Computed values

Al2GaSbAs2 in P3m1, #156 / PBE / density 4.242 g/cm³ / mean distance to the nearest neighbour 2.518 Å / lattice constant a 4.175 Å / lattice constant c 10.25 Å / mean distance from the Sb site to its 4 nearest neighbours 2.635 Å